DFT results

hybrid DFT (HSE06) run on diamond cubic Si in Fd-3m, interstitial In, in the lowest form on its migration path (remark: a rival form or path lies close; the same calculation in r2SCAN missed its lab check) finished: lowest principal value of the elastic dipole tensor for q = +1, EF = E_VBM (positive = expansive) = 9.4 eV, intermediate principal value of the force dipole tensor (elastic dipole, positive for dilation of the crystal) in the +1 charge state, EF at the valence band top = 9.4 eV, P_max(q = +1, EF = E_VBM), largest eigenvalue of the elastic dipole tensor (positive = expansion) = 19.6 eV
hybrid DFT (HSE06) run on α-Al2O3 in R-3c, rhombohedral, Si_Al-V_Al, charge 0, spin 1, about C1 symmetry, nucleus: O with 4 Al at 1.85 to 2.08 Å, 2.3 Å from the atom with the most spin, mean of 2 alike finished: p-orbital spin population in the atom's PAW sphere = 0.116 electrons
HSE06-D3(BJ)//r2SCAN+rVV10 run on Cl-covered α-cristobalite SiO2(101) (Cl coverage 4.9 nm⁻²), reaction SiMe3(NMe2) → SiMe3* + NMe2* (opening one of the surface's Si-O bonds; SiMe3(NMe2) = (dimethylamino)trimethylsilane), cell footprint 1.63 nm² (remark: r2SCAN+rVV10 missed its lab check on barriers) finished: ΔE‡ (from the adsorbed state) = 2.88 eV, ΔE‡ relative to the separated reactants = 2.39 eV
r2SCAN+rVV10 run on free-standing HfO2 slab (parent phase: polar orthorhombic Pca21, orientation: (100), cation layers: 3), polar c axis, bare surfaces (remark: not checked against measurements; it may have no barrier to the lower form; only metastable; the k-mesh can miss a band edge) finished: electron affinity (EA) based on the bulk conduction band edge, averaged over the top and bottom surfaces = 2.60 eV
DFT (PBEsol) run on wurtzite GaN with La on 33.3% of the cation sites, (0001) film at 0% biaxial strain, one quasi-random Ga32La16N48 cell (remark: not checked against measurements) finished: kt2 (electromechanical coupling) = 3.4 %
ωB97X-D3(BJ) run on gaseous CrH2⁺, sextet, rearranged, cation of: chromium dihydride finished: d_min(Cr–H) = 2.063 Å, angle subtended at Cr by two H atoms = 21 deg
scalar-relativistic PBE0 run on isolated system of one neutral magnesium atom and one neutral tantalum atom, lowest potential curve found, separated-atom asymptote set to zero (remark: not checked against measurements) finished: energy relative to the separated atoms at R = 0.6 Å = 690.6 eV, energy relative to the separated atoms at R = 0.7 Å = 399.8 eV, energy relative to the separated atoms at R = 0.8 Å = 247.7 eV
PBEsol on r2SCAN+rVV10 geometries run on free-standing ZrO2 slab (parent phase: polar orthorhombic Pca21, orientation: (101), cation layers: 8), polar direction c, strained -3% along both in-plane directions, compensating ions added per 35 Å² cell: 1 OH⁻ on the positive side, 1 H⁺ on the negative side (remark: not checked against measurements; sensitive to the arrangement of H) finished: vacuum level on the side the polarization points toward minus that on the opposite side = -0.08 eV
rev-vdW-DF2 run on Ta(N(CH3)2)3(NH3) adsorbed on N-terminated ε-TaN(10-11) finished: minimum adsorbate–surface Ta–N distance = 2.37 Å, shortest bond between an Ta atom of the adsorbate and an Ta atom of the surface = 2.91 Å, minimum adsorbate–surface N–Ta distance = 2.19 Å, d_max(Ta-N) within the adsorbate = 2.37 Å, d_max(C-N) within the adsorbate = 1.49 Å
scalar-relativistic CCSD(T) run on isolated system of one neutral argon atom and one neutral silver atom, lowest potential curve found, separated-atom asymptote set to zero (remark: not checked against measurements) finished: energy relative to the separated atoms at R = 1.3 Å = 36.11 eV, energy relative to the separated atoms at R = 1.4 Å = 24.29 eV, energy relative to the separated atoms at R = 1.5 Å = 16.30 eV, energy relative to the separated atoms at R = 1.6 Å = 10.92 eV, energy relative to the separated atoms at R = 1.8 Å = 4.930 eV, energy relative to the separated atoms at R = 2 Å = 2.289 eV
LC-ωPBE-D3(BJ)/SMD//B3LYP-D4 run on aqueous cleavage of the Si-N bond of Si(OSi(OH)3)(OH)2-NHSiH3 (a cluster model of nitride with silica on it) by acid hydrolysis with H3O⁺, 3 additional explicit water molecules, 1 M etchant, associative mechanism (remark: this method missed its lab check; the change with temperature is unreliable; ωB97M-V's Si-N barriers are far below those from measured etch rates) finished: decadic logarithm of the Eyring–Polanyi rate per bond in s⁻¹ at 80 °C with etchant at 1 mol dm⁻³ = 4.1, decadic logarithm of the Eyring–Polanyi rate per bond in s⁻¹ at 160 °C with etchant at 1 mol dm⁻³ = 3.4
RPBE on r2SCAN geometries run on NNb2 in P-31m, trigonal, Cu_Nb, chemical-potential range limited by precipitation of the pure elements or by vacancies forming spontaneously, without other compounds as competing phases (remark: not checked against measurements) finished: E_sol(Cu), Nb-rich, μ_Cu = E_bulk(Cu) = 2.45 eV, E_sol(Cu), N-rich, μ_Cu = E_bulk(Cu) = 1.23 eV
RPBE//r2SCAN+rVV10 run on bare Ru(0001) surface, reaction Si(nBu)(OH)3 → Si(nBu)(OH)2* + OH* (Si(nBu)(OH)3 = butyltrihydroxysilane), cell footprint 1.01 nm² (remark: not checked against measurements) finished: reaction energy from the separated reactants to the adsorbed products = 0.40 eV
HSE06 on r2SCAN geometries run on amorphous InGaZnO4 of low density (5.24 g/cm³), O atom (bonded to 1 In and 2 Ga; 3.54 Å from the defect) at an O vacancy holding one H (charge +1; as H on metal; the missing O was bonded to 2 In, 1 Ga and 1 Zn; nearest metals Ga at 1.8 Å, Zn at 2.0 Å, In at 2.5 Å, In at 3.1 Å and In at 3.7 Å) (remark: such values missed their lab check; a learned potential made the glass) finished: C_Q (e²qQ/h) of ¹⁷O = 5.64 MHz
optB88-vdW//rev-vdW-DF2 run on elementary step Ti(CH3)Cl2* + AlH3Cl* → TiH(CH3)Cl2* + AlH2Cl* on the Al-terminated (110) surface of γ-TiAl (remark: this method puts whole depositions too far uphill; a bond is so stretched that an adsorbate may be little more than its pieces) finished: reaction energy relative to isolated adsorbed species, without coadsorbate interactions = -0.28 eV
hybrid DFT (HSE06) run on tetragonal (P42/nmc) HfO2 with Al on 12.5% of the cation sites, Ti on 6.25% of the cation sites and compensating vacancies on 3.12% of the O sites, stress-free, one quasi-random Hf26Al4Ti2O62 cell (remark: not checked against measurements; the tetragonal cell is distorted, and is tetragonal only on average) finished: shortest lattice parameter of the pseudocubic cell = 5.026 Å, second-longest pseudocubic lattice parameter = 5.034 Å, largest pseudocubic lattice parameter = 5.180 Å
ωB97M-V/SMD//B3LYP-D4 run on first transition state (TS1) along the pathway by which NH3 breaks the Si–O bond of SiF3-OSi(OH)3 (a cluster representing SiO2) in water, 3 further explicit waters, etchant at 1 mol/L, associative path; at this point: Si-N forms finished: Wiberg bond order between the central Si and the leaving O = 0.80, partial charge on the central Si from IAO population analysis = 2.12 e, net atomic charge of the leaving O from IAO population analysis = -1.02 e, Wiberg index for the partially formed Si-N bond = 0.07
PBE0-D3(BJ)//ωB97X-D3(BJ) run on gas-phase EI fragmentation pathway WO(NH2) + e⁻ → W(NH2) + O⁺ + 2e⁻ (remark: not checked against measurements; a ground state's spin is unsure) finished: thermochemical onset at 0 K = 21.26 eV
r2SCAN+rVV10 run on OH-terminated amorphous TiO2 (4.1 OH nm⁻²), reaction Ti(NMe2)4 → Ti(NMe2)3* + NMe2* (Ti(NMe2)4 = tetrakis(dimethylamido)titanium), cell footprint 1.46 nm² (remark: not checked against measurements; one patch of a glass that a learned potential made) finished: ΔE, separated reactants → adsorbed products, annealed surface = -1.90 eV
rev-vdW-DF2 run on a 3-atom Ir cluster on monolayer WSe2, unreacted with the surface (remark: the same calculation in r2SCAN+rVV10 missed its lab check; the flat form isn't level) finished: energy of the heaped or upright form less the flat-lying form = -0.57 eV
r2SCAN on r2SCAN+rVV10 geometries run on bare (110) face of NiAl, intact adsorbed Co(CO)3(NO), coverage 1.08 × 10¹⁴ cm⁻² finished: work function after adsorption = 5.30 eV
HSE06-D3//r2SCAN+rVV10 run on NO adsorbed on bare InP(110), coverage 0.68 per nm², intact (remark: the same calculation in r2SCAN+rVV10 missed its lab check; a bond of the surface opens) finished: adsorbate binding energy Eb (more negative = stronger binding) = -0.14 eV
scalar-relativistic ωB97M-V run on isolated system of one neutral sulfur atom and one neutral tellurium atom, lowest potential curve found, separated-atom asymptote set to zero (remark: not checked against measurements) finished: energy relative to the separated atoms at R = 0.7 Å = 542.8 eV, energy relative to the separated atoms at R = 0.8 Å = 334.5 eV, energy relative to the separated atoms at R = 0.9 Å = 215.4 eV, energy relative to the separated atoms at R = 1 Å = 143.5 eV, energy relative to the separated atoms at R = 1.1 Å = 97.14 eV, energy relative to the separated atoms at R = 1.2 Å = 65.42 eV
PBE0-D3(BJ)/SMD//B3LYP-D4 run on the aqueous reaction CH3COOH + Si(NH2)4 → Si(NH2)3(OC(O)(CH3)) + NH3, undissociated molecules at 1 mol/L in pure water, no explicit solvent (remark: checked against only a few measurements) finished: ΔG_rxn at 25 °C = -35.1 kJ mol⁻¹